1. CoPTe (Pca2_1), (100) surface, d_slab = 11.6 Å: GW (G0W0@r2SCAN) calculated bandgap 0.53 eV
2. RhTe6I3 (R-3c), Ir substituting for Rh, 1 in 4: vdW-DF-C09 (remark: doubtful: it includes the strain energy of another functional's geometry) energy of substitution 0.61 eV
3. V4AuC2S (P-6m2), neutral S vacancy, 32-atom cell, from the pure elements: PET-MAD-S 1.6 (machine-learned potential) defect formation enthalpy ΔHf 1.80 eV
4. CuZnAs (P6_3mc), (11-20) surface, d_slab = 4.1 Å: r2SCAN ionisation energy 5.88 eV